Crystal & Symmetry & Case & Theory & Result \\
\hline
In4Ga4As3Sb5 & Pmm2 & Sn substituting for Sb (site 2 of 5), 1 in 10 & r2SCAN meta-GGA & a 4.350 angstrom; cell length b 4.329 angstrom; lattice parameter c 25.01 angstrom; mean dopant-site bond length (CN = 4) 2.714 angstrom; relative change in mean atomic volume -0.207 % \\
Sc7In & Fm-3m & Hf substituting for Sc (next to 2 In and 10 Sc), 1 in 28 & r2SCAN meta-GGA & a 9.169 angstrom; mean dopant-site bond length (CN = 12) 3.202 angstrom; relative change in mean atomic volume -0.507 % \\
CrV2MoN4 & P3m1 & - & DFT (PBEsol) & a 2.729 angstrom; lattice parameter c 10.66 angstrom; ρ_calc 7.391 g cm⁻³; mean nearest-neighbor separation 2.040 angstrom; shortest interatomic distance 2.000 angstrom \\
Mg2Ir3Zn6 & C2/m & - & r2SCAN meta-GGA & a 8.869 angstrom; cell length b 3.710 angstrom; lattice parameter c 9.743 angstrom; ρ_calc 10.81 g cm⁻³; mean nearest-neighbor separation 2.618 angstrom; lattice parameter β (conventional cell) 102.8 degrees \\
ScTeSe & Cmcm & Te-site P, dopant: P, 25% & r2SCAN meta-GGA & a 4.028 angstrom; cell length b 14.59 angstrom; lattice parameter c 5.290 angstrom; mean dopant-site bond length (CN = 4) 2.653 angstrom; relative change in mean atomic volume -4.359 % \\
chalcopyrite CuInSe2 & I-42d & W substituting for Cu, 25% W & r2SCAN meta-GGA & a 5.963 angstrom; lattice parameter c 11.69 angstrom; mean dopant-site bond length (CN = 4) 2.395 angstrom; relative change in mean atomic volume 5.697 % \\
Hf3Co4Ge2Si2 & C2/m & - & r2SCAN meta-GGA & a 7.483 angstrom; cell length b 12.72 angstrom; lattice parameter c 3.742 angstrom \\
Sn2Si5C6Ge & Cm & - & r2SCAN meta-GGA & a 11.15 angstrom; cell length b 3.196 angstrom; lattice parameter c 10.11 angstrom; lattice parameter β (conventional cell) 95.57 degrees \\
wurtzite-derived BeSiN2 & - & Si-site Co, 1/8 substitution & r2SCAN meta-GGA & a 4.998 angstrom; cell length b 5.765 angstrom; lattice parameter c 4.693 angstrom; mean dopant-site bond length (CN = 4) 1.862 angstrom; relative change in mean atomic volume 1.394 % \\
ScNbPd14 & P4/mmm & Pd-site Li (site 2 of 5), 1/28 substitution & r2SCAN meta-GGA & a 5.587 angstrom; lattice parameter c 7.766 angstrom; mean dopant-site bond length (CN = 12) 2.773 angstrom; relative change in mean atomic volume -0.422 % \\
Mg2Zn3S4Se & Imm2 & - & HSE06 hybrid DFT & a 3.932 angstrom; cell length b 3.944 angstrom; lattice parameter c 27.96 angstrom; ρ_calc 3.462 g cm⁻³; mean nearest-neighbor separation 2.392 angstrom; shortest interatomic distance 2.366 angstrom \\
Ta2AlC MAX phase & P63/mmc & Al-site Au, 1/8 substitution & r2SCAN meta-GGA & a 3.080 angstrom; lattice parameter c 14.00 angstrom; mean dopant-site bond length (CN = 12) 2.983 angstrom; relative change in mean atomic volume 0.701 % \\